DFT results

Calculations on a Zr dopant on a Hf site adjacent to a Ti dopant on a Hf site in m-HfO2 (charge +1, spin 1/2, about C1 symmetry, nucleus: O with 1 Ti at 1.88 Å and 2 Hf at 2.16 to 2.21 Å, 2.59 Å from the atom with the most spin) with r2SCAN on HSE06 geometries (remark: in a test radical the isotropic part was over 25% off the all-electron value) yield an isotropic ¹⁷O hyperfine coupling a of -19.2 MHz and an axial ¹⁷O hyperfine coupling b (A∥ = a + 2b) of -17.8 MHz.